Compound; Symmetry; Case; Functional; Remark; Result
α-cristobalite SiO₂(101) surface with 4.9 single silanol groups/nm²; -; "reaction O-TaCl3(OH)* + H2O → O-TaCl2(OH)2* + HCl (co-reactant's ligand exchange; following O-H* + TaCl5 → O-TaCl4* + HCl and then O-TaCl4* + H2O → O-TaCl3(OH)* + HCl; the grafted Ta is bonded to one O and one OH of the surface), 1.63 nm² cell"; rev-vdW-DF2//r²SCAN+rVV10; "r2SCAN+rVV10 missed its lab check on barriers; no saddle was found"; "activation barrier (from the adsorbed state) 1.08 eV; overall barrier (largest rise from any state to a later one, desorption included) 1.08 eV"
Sc–N bond scission in Sc(OH)₂(H₂O)-NHSc(OH)₂(H₂O), a molecular model of ScN, via acidic hydrolysis with H₃O⁺ in water; -; 3 further explicit waters, etchant at 1 mol/L, hydrolysis; ωB97M-V/C-PCM//B3LYP-D4; "this method missed its lab check; includes the metal's uptake of water; the metal may hold too few waters; forms with a further bridge, which can be much lower, were left out"; "Gibbs energy of the reactant complex relative to the separated reactants (25 °C) -154.5 kJ/mol; Gibbs energy of the transition state relative to the separated reactants (Sc-N breaks and 2 H transfers, 25 °C) -101.4 kJ/mol; Gibbs energy of the product complex relative to the separated reactants (25 °C) -206.8 kJ/mol"
cubic boron arsenide; -; As_B, net spin 0 μB at charge +2 and 1 μB at charge +1; r2SCAN meta-GGA; such energies were too low in their lab check; "vertical emission energy if radiative (electron capture at charge +2) 0.84 eV; vertical photoionization energy (electron release from charge +1) 0.98 eV; vertical emission energy if radiative (hole capture at charge +1) 0.40 eV; vertical photoionization energy (hole release from charge +2) 0.54 eV"
Rh(111) surface carrying 5.4 adsorbed iodine atoms per nm², with no termination before adsorption; -; reaction I(g) → I(surface), 0.75 nm² cell; rev-vdW-DF2//r²SCAN+rVV10; "r2SCAN+rVV10 missed its lab check; r2SCAN+rVV10's magnetism here may be an artefact"; mean reaction energy (from zero up to this coverage) -3.28 eV
Si₃N₄ (amorphous, surface NH₂: 4.3 nm⁻², surface NH: 4.3 nm⁻²); -; band of the antisymmetric N-H stretch of hydrogen-bonded NH2 bonded to Si (one mode per cell) at the reacting site after the step N-H* + HfCl4 → N-HfCl3* + HCl, 1.2 nm² cell; rev-vdW-DF2; "one small patch, and a learned potential made the glass; the product may have lower forms"; mean length of the stretching bonds 1.017 Å
iridium monosilicide; Pnma, orthorhombic; gold diffusing by the vacancy mechanism, on Si's site, paired with a vacancy of Si, axes b < a < c, rich limits set by the pure elements or spontaneous vacancies, ignoring other compounds; RPBE on r²SCAN geometries; "the same calculation in r2SCAN missed its lab check; diffusion in real samples may be far faster"; "activation energy of diffusion with equilibrium vacancies (Ir-rich) 2.33 eV; activation energy of diffusion with equilibrium vacancies (Si-rich) 3.65 eV"
reaction SiO* → O* + Si* on Si-terminated Mo3Si(110) precovered with 17.7 Si per nm²; -; 1.35 nm² cell; optB88-vdW//rev-vdW-DF2; "the same calculation in rev-vdW-DF2 missed its lab check on clean surfaces' barriers; the surface itself rearranges; the barrier may be too high, as the path starts above the reactants' lowest state; the search may have missed a lower arrangement of the layer"; "activation barrier from the adsorbed reactant 0.96 eV; reverse activation barrier from the separately adsorbed products 1.15 eV"
baddeleyite (zirconia); -; (Cl_O–V_O) defect complex, charge +2, spin 1/2, on the O site with 3 Zr at a mean 2.09 Å and the O site with 3 Zr at a mean 2.09 Å, about C1 symmetry, nucleus: Zr with 6 O at 2.03 to 2.28 Å, 3.48 Å from the atom with the most spin; DD-PBE0 on HSE06 geometries; -; net spin on the atom (in its Voronoi cell) 0.224 electrons